First-principles data

compound  symmetry  method  result
MoRu3  P-6m2  DFT-r2SCAN  mean on site force constant (Mo) 178 N/m; mean on site force constant (Ru) 200 N/m
BiF3 (bismuth(III) fluoride)  Pnma  DFT-r2SCAN  mean on site force constant (Bi) 187 N/m; mean on site force constant (F) 74 N/m
ErCl3  C2/m  r²SCAN+rVV10  mean on site force constant (Er) 177 N/m; mean on site force constant (Cl) 77 N/m
Tl3TaSe4 (thallium tantalum selenide)  I-43m  r²SCAN+rVV10  mean on site force constant (Tl) 24 N/m; mean on site force constant (Ta) 373 N/m; mean on site force constant (Se) 105 N/m
Na3Mg2UTe6  C2/m  r²SCAN+rVV10  mean on site force constant (Na) 26 N/m; mean on site force constant (Mg) 42 N/m; mean on site force constant (U) 170 N/m; mean on site force constant (Te) 73 N/m
Ti3SeCl7  P3  r²SCAN+U+rVV10  mean on site force constant (Ti) 161 N/m; mean on site force constant (Se) 139 N/m; mean on site force constant (Cl) 87 N/m
YAgSe2  P-42_1m  DFT-r2SCAN  mean on site force constant (Ag) 42 N/m; mean on site force constant (Y) 102 N/m; mean on site force constant (Se) 97 N/m
YPtGa  Pnma  DFT-r2SCAN  mean on site force constant (Y) 103 N/m; mean on site force constant (Pt) 109 N/m; mean on site force constant (Ga) 113 N/m
monoclinic silicon diphosphate  P2_1/c  DFT-r2SCAN  mean on site force constant (Si) 484 N/m; mean on site force constant (P) 1080 N/m; mean on site force constant (O) 433 N/m
Cu2In2TeS3  C2  DFT-r2SCAN  mean on site force constant (Cu) 55 N/m; mean on site force constant (In) 137 N/m; mean on site force constant (Te) 133 N/m; mean on site force constant (S) 131 N/m
NiNb2O6 (nickel(II) niobate)  P321  r²SCAN+U  mean on site force constant (Ni) 203 N/m; mean on site force constant (Nb) 460 N/m; mean on site force constant (O) 218 N/m
LaAuIn  P-62m  DFT-r2SCAN  mean on site force constant (La) 83 N/m; mean on site force constant (Au) 69 N/m; mean on site force constant (In) 78 N/m